DFT results

## Lu2CCl2 [R-3m]
r2SCAN+D3(BJ) results
cell volume per atom: 20 Å³ per atom

## SrSnS2 [P21/m, No. 11], (010)-oriented surface, film 4.1 angstroms in thickness
MACE-MPA-0 (machine-learned potential) results
surface energy σ: 0.4 J m⁻²

## φ-AgIn2 [I4/mcm, No. 140], bismuth atom occupying a silver lattice site (Bi_Ag), 1 of 8 replaced
r2SCAN meta-GGA results
lattice parameter a: 6.971 angstrom
c-axis lattice parameter: 5.807 angstrom
average of the 10 shortest interatomic distances from the doping site: 3.148 angstrom
relative variation of the volume per atom: 4.778 %

## InGaP2 [P3m1]
PET-OMat-S (machine-learned potential) results
cell volume per atom: 24 Å³ per atom

## Cd2Zn5S6Se [R3m, No. 160]
HSE06 hybrid DFT results
lattice parameter a: 3.939 angstrom
c-axis lattice parameter: 68.42 angstrom

## Cs2PdH2 [I4/mmm, No. 139], barium atom occupying a cesium lattice site (Ba_Cs), 1 of 10 replaced
HSE06 hybrid DFT results
substitution energy: -0.3 eV

## Ti4V3C3N4 [R3m], Mn substituting for V (site 3 of 3), 16.7% Mn
r2SCAN meta-GGA results
remark: doubtful
maximum atom-resolved spin moment: 3.704 μ_B

## UAs2 [P4/nmm], (100) surface, 9.8 Å film
BEEF-vdW results
remark: doubtful: it includes the strain energy of another functional's geometry
surface energy σ: 1.3 J m⁻²

## Li3Cu2O4 [C2/m]
BEEF-vdW results
DOS near E_F (about ±0.4 eV): 0.287 states/eV per atom
spin polarization P close to the Fermi level: 56.93 %
maximum atom-resolved spin moment: 0.278 μ_B

## Ga3AlP3Sb [Amm2, No. 38], titanium atom occupying an aluminum lattice site (Ti_Al), 1 of 4 replaced
DFT (PBEsol) results
substitution energy: 0.9 eV

## BiSb5SeTe8 [Cm, No. 8]
PET-MAD-S 1.6+D3(BJ) (machine-learned potential) results
formation energy from the elements: -0.2 eV atom⁻¹

## HgPH3 [P21/m], sheet, 1 layer
vdW-DF-cx results
electron affinity χ: 2.8 eV

## SnPtS4 [P-3m1], neutral S vacancy (site 1 of 4), 36-atom cell
HSE06+D3(BJ) results
computed largest eigenvalue gap in the neighborhood of the Fermi level: 1.307 eV
computed E_gap (HOMO-LUMO): 1.307 eV

## Ga2AlAsTe2S [Cm, No. 8]
MACE-MPA-0 (machine-learned potential) results
formation energy from the elements: -0.5 eV atom⁻¹

## Hf3N [P6322], (11-20) surface, 5.5 Å film
r2SCAN meta-GGA results
DOS near E_F (about ±0.2 eV): 0.806 states/eV per atom

## Mg2Ti3AlS8 [R-3m], neutral Al-on-Ti antisite, 28-atom cell, from the pure elements
DFT (PBEsol) results
E_f: 0.9 eV